First-principles data

| Formula | Space group | Theory | Result |
|---|---|---|---|
| ScRh3Zn2 | P-3m1, No. 164 | DFT-r2SCAN | ħω_p 4.42 eV; square root of the mean-square Fermi velocity 5.21 ×10⁵ m/s; ρ_0 × λ 13.7 ×10⁻¹⁶ Ω m²; lowest Drude plasma frequency 3.82 eV; Drude plasma energy (maximum over directions) 4.69 eV; resistivity–mean free path product along the best axis 12.3 ×10⁻¹⁶ Ω m² |
| Ag3TiBr2F6 | C2/m | DFT-r2SCAN | ħω_p 1.17 eV; square root of the mean-square Fermi velocity 1.49 ×10⁵ m/s; ρ_0 × λ 60.2 ×10⁻¹⁶ Ω m²; lowest Drude plasma frequency 0.81 eV; Drude plasma energy (maximum over directions) 1.45 eV; resistivity–mean free path product along the best axis 40.9 ×10⁻¹⁶ Ω m² |
| C24H34N4O6 | P-1, No. 2 | r2SCAN+rVV10 | nitrogen 2p occupation number per atom 3.7; occupied N 2p band center relative to the valence band maximum -4.96 eV |
| CuAsTe2 | Pnma, No. 62 | r2SCAN+rVV10 | mean As Bader volume 24.4 Å^3; mean Cu Bader volume 16.1 Å^3; mean Te Bader volume 32.9 Å^3 |
| CrPt2 | I4/mmm | DFT-r2SCAN | density of states at the Fermi level with spin-orbit coupling 0.63 per eV per atom; cohesive energy with SOC 4.99 eV per atom |
| Ba4Bi2N | I4/mmm, No. 139 | r2SCAN+rVV10 | density of states at the Fermi level with spin-orbit coupling 0.38 per eV per atom |
| FeSb3(PO4)6 | R3, No. 146 | r2SCAN+U | B/G ratio 1.36; longitudinal sound velocity v_L 6.01 km/s; shear sound velocity 3.66 km/s; average sound velocity 4.05 km/s; T_D 511 K; minimum lattice thermal conductivity 1.3 W m-1 K-1 |
| K2Cu2Cl5 | Ima2, No. 46 | r2SCAN+rVV10 | magnetic moment 0.07 μB/atom |